Ba₆PtAs₂ in C2/m, No. 12, (010) slab, 9.2-Å-thick slab by DFT-LDA (remark: doubtful: it includes the strain energy of another functional's geometry) => specific surface energy 0.51 J/m2
ordered Ba₀.₅Ca₀.₅CuSi in P3̄m1, No. 164 by GGA-PBEsol => V/N 21.9 Å3/atom
Y3NiIn2Ga3 in P-62m, (10-10) surface, 6.1 Å film by HISS => DOS within ~0.2 eV of EF 0.603 states/eV per atom
Rh₂AgGa₂ in P4/mbm, No. 127, (100) slab, 3.5-Å-thick slab by r2SCAN+D3(BJ)-ATM => specific surface energy 1.84 J/m2
ordered Ta₀.₇₅Nb₁.₂₅C in P3m1, No. 156, tungsten incorporated on the tantalum sublattice (site 1 of 3), substituted fraction x = 1/12 by HSE06 hybrid DFT (remark: doubtful: it includes the strain energy of another functional's geometry) => ΔE_sub 1.10 eV
Mn₄AlSnC₂ in P6̄m2, No. 187 by GGA-PBEsol (remark: not the ground state) => elastic tensor component C13 106.8 GPa, elastic tensor component C33 262.4 GPa, elastic tensor component C44 90.09 GPa, largest atomic spin magnetic moment 1.781 μ_B, Voigt-Reuss-Hill Poisson ratio ν_VRH 0.275, isotropic aggregate VP 6.354 km s⁻¹
BiGaSnTe in R3m, No. 160, nanosheet, 2-layer by HSE06+D3(BJ) (remark: doubtful) => electron affinity (EA) 3.75 eV
ZrPt₃Se₅Te₃ in P3m1, No. 156, neutral selenium vacancy (site 3 of 5), 36-atom cell, μi = μi(pure element) by PET-OMAD-S (machine-learned potential) (remark: doubtful: it includes the strain energy of another functional's geometry) => E_f 2.06 eV
HfMnInS₃ in Cmcm, No. 63, neutral sulfur vacancy (4-fold site), 36 atoms per supercell by r2SCAN+rVV10 (remark: not the ground state) => DOS within ~0.4 eV of EF 0.276 states/eV per atom, spin polarisation in the vicinity of the Fermi level -68.69 %, total spin moment ms of the cell 22.54 μ_B, largest atomic spin magnetic moment 3.963 μ_B
Ir₂PdGa₃ in P4/mmm, No. 123, (101) slab, 14.0-Å-thick slab by r2SCAN+SOC => DOS within ~0.2 eV of EF 0.326 states/eV per atom
AcPtI, bromine incorporated on the iodine sublattice in a sheet, with 5.56% bromine by GGA-PBEsol => ionization potential (IP) 4.75 eV
NiAs-type CoSb in P63/mmc, Bi substituting for Sb, 1 in 16 by r2SCAN-L => DOS within ~0.4 eV of EF 0.722 states/eV per atom
Ba₂PtInO₆ in Fm3̄m, No. 225 by SCAN+rVV10 => DOS within ~0.4 eV of EF 0.572 states/eV per atom
CaScS₂ in R3̄m, No. 166, neutral interstitial nitrogen, 28-atom cell, μi = μi(pure element) by GGA-PBEsol => E_f 1.21 eV
PdCoNiAuIn₆ in Pm, No. 6 by PBEsol+DMFT => maximum dynamically screened moment of a d shell in the paramagnetic state 0.275 μ_B, maximum short-time (τ = 0) d-shell moment 1.442 μ_B, quasi-particle mass in units of the bare band mass 1.327
NiCuSn₄ in P4/mmm, No. 123, indium incorporated on the tin sublattice, substituted fraction x = 1/16 by SOGGA => DOS within ~0.4 eV of EF 0.406 states/eV per atom
ordered Ta₀.₂₅Nb₀.₇₅As₀.₅P₀.₅ in C2, No. 5, selenium incorporated on the phosphorus sublattice, with 25% selenium by r2SCAN meta-GGA => unit-cell edge length a 4.822 Å, unit cell dimension b 11.64 Å, lattice parameter c 4.821 Å, average distance from the dopant site to its 6 nearest neighbors 2.618 Å, relative variation of the volume per atom 1.302 %
Al3BNP3 in Cm, (010) surface, 5.2 Å film by HSE12 => ionization potential (IP) 5.78 eV
BaCa3Sn2Sb4 in C2 by GGA-PBEsol => DOS within ~0.4 eV of EF 0.418 states/eV per atom, energy relative to the composition-weighted average of Ba₂SnSb₂ and Ca₂SnSb₂ in their Immm forms 20.07 meV atom⁻¹
B11 TiAu in P4/nmm, No. 129, platinum incorporated on the gold sublattice, substituted fraction x = 1/16 by HSE06 hybrid DFT => ΔE_sub -0.91 eV
HfAg in P4/nmm, No. 129, (001) slab, 19.6-Å-thick slab by r2SCAN+SOC => DOS within ~0.2 eV of EF 0.738 states/eV per atom
ordered In₀.₈Ga₀.₂P₀.₂As₀.₈ in Cm, No. 8 by HLE16 => electron band mass 0.03 m_e
CaMgAg₄Au in I4̄m2, No. 119 by PET-OMAD-S (machine-learned potential) => elastic tensor component C44 21.83 GPa, max. Γ phonon freq. (computed cell) 298.3 1/cm, energy relative to the composition-weighted average of CaMgAg₅ and CaMgAu₅ in their I4̄m2 forms 1.040 meV atom⁻¹, Voigt-Reuss-Hill Poisson ratio ν_VRH 0.341, isotropic aggregate VP 3.688 km s⁻¹, transverse acoustic velocity vT in polycrystalline form 1.814 km s⁻¹
SnPb3F12 in P4/mmm by GGA-PBEsol => V/N 21.9 Å3/atom